Computed values

r2SCAN+rVV10 predicts that a surface Si atom (bonded to 3 Si, and to Cl of the adsorbate; 0.4 Å below the adsorbate-free surface's top heavy atom; one of 4 alike) beside intact adsorbed MoCl5 on bare Si(100), with buckled dimers (p(2×2)) (coverage 0.85 per nm²) (remark: may be in another magnetic state; at best metastable, as a reacted form is lower) has a minimum Si–Si bond length of 2.36 Å, an upper end of the Si–Si bond-length range of 2.41 Å and a d(Si–Cl_ads) of 2.25 Å. r2SCAN+rVV10 gives a surface Si atom (bonded to 2 Si and 4 Ti, and to C of the adsorbate; 0.2 Å above the adsorbate-free surface's top heavy atom) beside intact adsorbed CH3 on pristine C54 TiSi₂(001) (coverage 0.64 per nm²) (remark: the thin slab distorts; the surface is metastable, as it has a lower form) a minimum Si–Si bond length of 2.51 Å, an upper end of the Si–Si bond-length range of 2.59 Å, a distance from Si to its nearest bonded Ti neighbour of 2.65 Å, a max. Si-Ti bond distance of 3.02 Å and a d(Si–C_ads) of 1.95 Å.